First-principles data

LAK predicts that RbPO2H2 in Pnma has a calculated maximum bandgap in the neighbourhood of the Fermi energy of 5.550 eV and a calculated energy gap between occupied and unoccupied states of 5.550 eV.

r²SCAN+SOC gives a (010) slab of Sc2SeSi in Cmcm (10.4 Å film) a near-Fermi-level density of states (DOS, window half-width ≈ 0.2 eV) of 0.433 states/eV per atom.

DFT-r2SCAN gives a neutral rhodium monovacancy (V_Rh) in Ga2PdRhSc4 in R-3m (32-atom cell, from the pure elements) (remark: doubtful: the cell's symmetry or starting geometry may have kept it from a lower structure) a ΔEf of 2.18 eV.

DFT-HSE06 predicts that a neutral phosphorus monovacancy (V_P) (site 2 of 6) in AsIn8P6Sb in Pm (32-atom cell, from the pure elements) (remark: doubtful: it includes the strain energy of another functional's geometry) has a ΔEf of 2.43 eV.

DFT-r2SCAN predicts that a (11-20) slab of SSc in P63/mmc (5.4 Å film) has a work function Φ of 2.81 eV.

HSEsol gives a (001) slab of ordered Zr0.2Ti0.8 in I4/m (8.3 Å film) a calculated energy gap of 0.00 eV.

DFT-HSE06 predicts that a (100) slab of Pt3Rh in I4/mmm (7.8 Å film) has a work function Φ of 5.55 eV.

DFT (LDA) gives a (10-10) slab of CaSb in P63/mmc (12.3 Å film) (remark: doubtful) a work function Φ of 3.23 eV.